Calculated properties

With r²SCAN+rVV10, we obtain for W adatom on suspended single-layer 1H-MoS<sub>2</sub> with a single Re_Mo substitution (where it lands) a total spin magnetic moment of 1 μ_B.

Calculations on CaGe<sub>2</sub>Rh<sub>2</sub> [I4/mmm] (r2SCAN structure) with DFT-PBEsol yield a v<sub>F</sub> (Fermi-surface average) of 6.66 ×10⁵ m/s.

Calculations on the reaction [C5H7O2]* + MoCp2H2 → H* + [C5H7O2]MoH(C5H5)2 (MoCp2H2 = bis(cyclopentadienyl)dihydridomolybdenum) at a full inhibitor layer of acetylacetone (enol) (bound by Hacac + NH2* → C5H7O2* + NH3; 3.4 per nm²), less one molecule per cell, on amorphous Si<sub>3</sub>N<sub>4</sub>, surface groups: 4.3 NH<sub>2</sub>/nm² + 4.3 NH/nm² (1.16 nm² cell) with r²SCAN+rVV10 (remark: not checked against measurements; its edge-sharing tetrahedra may be unusually reactive; one patch of a glass that a learned potential made; the separated products may be too high; the slab has a lower form) yield an energy of the separated products relative to the separated reactants of 1.46 eV.

With one-shot HSE06 on r²SCAN+rVV10 orbitals and geometries, we obtain for a substrate-free ZrO<sub>2</sub> film 8 cation layers thick, cut parallel to the (-101) plane of the monoclinic P21/c crystal (with 3 HF taken up on each face per 35 Å² cell) (remark: not checked against measurements; sensitive to the arrangement of H; the k-mesh can miss a band edge) an IP (average of both sides) of 8.75 eV, an E<sub>ea</sub> averaged over the two sides of 3.24 eV and a calculated bandgap (counting any surface states) of 5.5 eV.

Calculations on the Ti–vacancy pair moving on the Ir sublattice in fcc Ir (path: the lowest for long-range travel) with DFT-r2SCAN (remark: a rival form or path lies close; the same calculation in PBEsol missed its lab check) yield a lowest principal value of the elastic dipole difference, saddle point minus orientation-averaged ground state (positive = expansive) of -1.8 eV, an intermediate principal value of the saddle-point elastic dipole tensor relative to the orientation-averaged ground state (positive = expansive) of 6.5 eV and a largest principal value of the saddle-point elastic dipole tensor relative to the orientationally averaged ground-state dipole tensor (positive for lattice expansion) of 20.2 eV.

Calculations on Co migration by the vacancy mechanism in TiTaN2 [I41/amd] (an ordered alloy, on N's site, paired with a vacancy of N) with optB86b-vdW on r²SCAN geometries (remark: not checked against measurements; activation energies built on it missed their lab check) yield an activation energy for migration in three dimensions of 2.47 eV and an energy of the highest solute–vacancy exchange transition state above the lowest-energy solute–vacancy pair of 2.06 eV.

Calculations on H at an interstitial site in amorphous Ga-Zn oxide (Ga:Zn = 1:5 at. ratio) (150-atom sample no. 1) with HSE06 (relaxed in HSE06) (remark: a learned potential made the glass; not checked against measurements; the RPA puts such levels lower in energy) yield a position of the (+1/-1) defect level below the bottom of the conduction band (energetically most favourable site for each charge, hydride centres only at -1) of -0.45 eV and an energy of the conduction band minimum relative to the (+1/-1) transition level, between each charge state's most favourable site of -0.36 eV.

Calculations on an O atom (bonded to 1 Ga and 3 Zn at 1.84 to 2.09 Å) in Ga-Zn-O in the amorphous phase (Ga:Zn at. ratio 1:2) (defect-free, quenched sample 1) with HSE06 on r²SCAN geometries (remark: such values missed their lab check; a learned potential made the glass; the sign means little, as η is near 1) yield a nuclear quadrupole coupling constant C_Q of ¹⁷O of -2.87 MHz.

Calculations on an O atom (bonded to 4 Hf at 2.06 to 2.44 Å; 4.2 Å from the defect's centre; 4.0 Å into the amorphous HfO2 from the interface) at an O vacancy (charge +2; 6.1 Å into the amorphous HfO2 from the interface) in a stack of monolayer MoS<sub>2</sub> capped with amorphous HfO<sub>2</sub> with r²SCAN ΔSCF on HSE06+D3(BJ) geometries (remark: atoms' shifts narrowly missed their lab check; one small model of the interface; includes a wider rearrangement of the stack) yield an O 1s XPS peak shift toward higher binding energy from the average position inside the amorphous HfO<sub>2</sub> before the defect is introduced of 0.63 eV.

Calculations on a H interstitial in cubic GaP (charge -1, C3v symmetry, atom: the defect's H, with 1 Ga as neighbours) with DFT-r2SCAN yield a highest local vibrational mode (LVM) frequency with only this atom allowed to move of 1317 1/cm, an Einstein-oscillator wavenumber ν̃_E for one atom vibrating along its second-stiffest axis in an otherwise rigid lattice of 809 1/cm and an Einstein-oscillator wavenumber ν̃_E for one atom vibrating along its axis of smallest force constant in an otherwise rigid lattice of 808 1/cm.

With r²SCAN+rVV10, we obtain for Ca-substituted perovskite SrTiO<sub>3</sub> (4 Ca on Sr sites per 8 formula units) (one quasi-random cell, (110) film at +2% biaxial strain, space group P1) (remark: not checked against measurements; for one orientation of the dopants) a proportion of the valence band edge derived from oxygen states of 0.98, a Ti contribution to the conduction band minimum of 0.92 and an O contribution to the conduction band minimum of 0.05.

With LAK on r²SCAN geometries, we obtain for an In atom (bonded to 6 O at 2.09 to 2.36 Å) in a-In–Ga–Zn–O with cation ratio In:Ga:Zn = 2:1:3 (defect-free, quenched sample 1) (remark: such values missed their lab check, which had only other elements; a learned potential made the glass; the sign means little, as η is near 1) a C_Q (e²qQ/h) of ¹¹⁵In of -176 MHz.

Calculations on an O atom (bonded to 2 In and 1 Ga; 3.16 Å from the defect) at an O vacancy holding one H (charge -1; as H on metal; the missing O was bonded to 1 In and 2 Ga; nearest metals Ga at 2.0 Å, In at 2.1 Å, Ga at 2.2 Å, Ga at 2.6 Å and Ga at 3.4 Å) in amorphous In-Ga-Zn oxide (In:Ga:Zn = 2:3:1) with LAK on r²SCAN geometries (remark: such values missed their lab check; a learned potential made the glass; it may ionize in a larger cell; metals trap two of the electrons, and in HSE06 such forms are almost never as stable as charge +1) yield a nuclear quadrupole coupling constant C_Q of ¹⁷O of 4.34 MHz.

With CCSD(T)//PBE0-D3(BJ), we obtain for the gas-phase reaction HfCp(NMe2)3 → HfCpH(NMe2)2 + MeN=CH2 (remark: not checked against measurements) a ΔrH(298 K) of 181.6 kJ/mol.

Calculations on Ge substituting for Zn in inverse spinel O<sub>4</sub>SnZn<sub>2</sub> [P4<sub>1</sub>22] (on the 4a site with 6 O neighbours at a mean 2.13 Å, with the pure elements as reservoirs) with r²SCAN with HSE06 band edges (remark: a lower state may be missing; not checked against measurements) yield a midgap formation energy of -1.42 eV and a most stable charge state with the Fermi level at midgap of 2 e.

With DFT-r2SCAN, we obtain for the Σ99 (557)[1-10] symmetric tilt grain boundary in fcc Cu (remark: a lower structure may exist; may depend on the cell's size) a nearest-neighbor Cu-Cu distance (shortest) of 2.36 Å.